First-principles data

When rhombohedral Ba$_{2}$BiI (No. 166) (temperature: 600, bands: hse06, doping: 20) is calculated with Boltzmann transport with scattering in proportion to the density of states (r2SCAN's bands fitted to HSE06's, with spin-orbit coupling), the Seebeck coefficient with 10²⁰ electrons per cm³ at 600 K, with scattering in proportion to the density of states is -147 μV/K and the Seebeck coefficient with 10²⁰ holes per cm³ at 600 K, with scattering in proportion to the density of states is 76 μV/K.

We ran r2SCAN, at 300 K with vibrations on cubic CsKMg$_{2}$F$_{6}$ (No. 225) and found that its volume at 300 K with vibrations by r2SCAN is 14.10 Å³ per atom.